Simulation summary

formula  space group  case  theory  remark  result
C10H18O4Sn2  P-1  (011) surface plane, terminated by 2 H over H (out of H2C2O), C (out of H2C2), C (out of H2C), a half-occupied layer of H, SnH2, a half-occupied layer of H, H, 2 H (out of H2C), H2C (out of H2C2), HC2O (out of H2C2O), H and HO  r2SCAN+rVV10  -  height of occupied surface states above the valence-band maximum (VBM) 0.59 eV; E_CBM − E_SS (lowest unoccupied surface state) 0.63 eV; mean in-plane tensile surface stress 0.1 N/m
GdMoO4Cl  C2/m  (110) surface plane, terminated by Cl over O  r2SCAN meta-GGA  -  height of occupied surface states above the valence-band maximum (VBM) 0.24 eV; mean in-plane tensile surface stress 0.2 N/m
Ca2ZrSi4O12  P21/m  (100) surface, ending in Ca over 4 O, 4 Si, 2 O, O, O, 4 O and Ca2Zr2  r2SCAN meta-GGA  -  height of occupied surface states above the valence-band maximum (VBM) 2.16 eV; mean in-plane tensile surface stress -0.1 N/m
BaLa2PtO5  P4/mbm  (110) surface plane, terminated by a half-occupied layer of Ba2O2 over La  r2SCAN meta-GGA  -  height of occupied surface states above the valence-band maximum (VBM) 0.10 eV; mean in-plane tensile surface stress 0.6 N/m
BaSr2O3  Immm  (010) surface, ending in BaSr2O3 over BaSr2O3  r2SCAN meta-GGA  -  height of occupied surface states above the valence-band maximum (VBM) 0.11 eV; E_CBM − E_SS (lowest unoccupied surface state) 0.13 eV; mean in-plane tensile surface stress 1.6 N/m
BaUO4  Pbcm  (102) surface plane, terminated by O over O and 2 O  r2SCAN meta-GGA  -  height of occupied surface states above the valence-band maximum (VBM) 0.49 eV; mean in-plane tensile surface stress 0.8 N/m
CsHSi2O5  Pnma  (010) surface plane, terminated by a half-occupied layer of O over a half-occupied layer of H, a half-occupied layer of O, Si, CsO, Si, 2 O, H, 2 O and Si  r2SCAN meta-GGA  -  height of occupied surface states above the valence-band maximum (VBM) 1.20 eV; mean in-plane tensile surface stress -0.1 N/m
Sr4FeSbO8  Cmmm  (010) surface plane, terminated by 2 O over 2 Sr  r2SCAN+U  -  height of occupied surface states above the valence-band maximum (VBM) 0.21 eV; mean in-plane tensile surface stress 1.5 N/m
lithium niobite (LiNbO2)  -  (10-10) surface plane, terminated by Nb (out of NbO2) over 2 O (out of NbO2) and 2 Li  r2SCAN meta-GGA  -  height of occupied surface states above the valence-band maximum (VBM) 0.33 eV; E_CBM − E_SS (lowest unoccupied surface state) 1.31 eV; mean in-plane tensile surface stress 2.4 N/m
LiNbO3-type ZnGeO3  R3c  (11-20) surface, ending in O over O and O  r2SCAN meta-GGA  -  height of occupied surface states above the valence-band maximum (VBM) 0.99 eV; mean in-plane tensile surface stress 2.8 N/m
TiBr2  P-3m1  (10-11) surface plane, terminated by Br over Ti  r2SCAN+U+rVV10  -  height of occupied surface states above the valence-band maximum (VBM) 0.12 eV; mean in-plane tensile surface stress 0.3 N/m
SrCu2(BO3)2  I4/mcm  (101) surface, ending in O over Cu  r2SCAN meta-GGA  -  height of occupied surface states above the valence-band maximum (VBM) 0.10 eV; E_CBM − E_SS (lowest unoccupied surface state) 0.45 eV; mean in-plane tensile surface stress 0.0 N/m
MnSiF6  R-3  (10-14) surface plane, terminated by F over F and MnSiF2  r2SCAN+U  -  height of occupied surface states above the valence-band maximum (VBM) 0.20 eV; E_CBM − E_SS (lowest unoccupied surface state) 0.84 eV; mean in-plane tensile surface stress 0.5 N/m
Cd(H2PO3)2·H2O  P-1  (010) surface plane, terminated by H over O  r2SCAN+rVV10  -  height of occupied surface states above the valence-band maximum (VBM) 0.30 eV; E_CBM − E_SS (lowest unoccupied surface state) 0.18 eV; mean in-plane tensile surface stress 0.6 N/m
rhombohedral LaGaO3  R-3c  (11-20) surface plane, terminated by 2 O over O  r2SCAN meta-GGA  -  height of occupied surface states above the valence-band maximum (VBM) 0.22 eV; E_CBM − E_SS (lowest unoccupied surface state) 0.89 eV; mean in-plane tensile surface stress 1.8 N/m
ZnPtF6  R-3  (0001) surface plane, terminated by a half-occupied layer of Zn over 3 F  r2SCAN meta-GGA  -  height of occupied surface states above the valence-band maximum (VBM) 1.13 eV; mean in-plane tensile surface stress -1.2 N/m
La3ONSe2  C2/m  (001) surface, ending in Se over La  r2SCAN meta-GGA  -  height of occupied surface states above the valence-band maximum (VBM) 0.11 eV; mean in-plane tensile surface stress -0.5 N/m
CuSiF6·4H2O  P2_1/c  (001) surface plane, terminated by FH2 over FO  r2SCAN+rVV10  -  height of occupied surface states above the valence-band maximum (VBM) 0.19 eV; E_CBM − E_SS (lowest unoccupied surface state) 0.89 eV; mean in-plane tensile surface stress 0.6 N/m
Cs2TlBr5  Pnma  (100) surface, ending in half a plane of Cs over Cs, 3 Br, 3 Br, half a plane of Cs and Tl  r2SCAN+rVV10  -  height of occupied surface states above the valence-band maximum (VBM) 0.19 eV; mean in-plane tensile surface stress 0.0 N/m
Ba3Y2WO9  P-3m1  (10-10) surface plane, terminated by a half-occupied layer of O over BaY  r2SCAN meta-GGA  -  height of occupied surface states above the valence-band maximum (VBM) 0.11 eV; mean in-plane tensile surface stress 1.3 N/m
KLi2(OH)3  P2_1/m  (10-1) surface plane, terminated by H over KH  r2SCAN+rVV10  -  height of occupied surface states above the valence-band maximum (VBM) 0.22 eV; mean in-plane tensile surface stress 0.2 N/m
orthorhombic perovskite TbFeO3  -  (100) surface plane, terminated by 2 O over Tb  r2SCAN+U  4f levels left out  height of occupied surface states above the valence-band maximum (VBM) 0.24 eV; mean in-plane tensile surface stress 0.9 N/m
BiInS3  Pnma  (103) surface plane, terminated by S over 3 S  r2SCAN+rVV10  -  height of occupied surface states above the valence-band maximum (VBM) 0.22 eV; E_CBM − E_SS (lowest unoccupied surface state) 0.15 eV; mean in-plane tensile surface stress 0.5 N/m
GaP2O6F  C2/c  (021) surface plane, terminated by O over PO2F  r2SCAN meta-GGA  -  height of occupied surface states above the valence-band maximum (VBM) 2.07 eV; mean in-plane tensile surface stress 1.0 N/m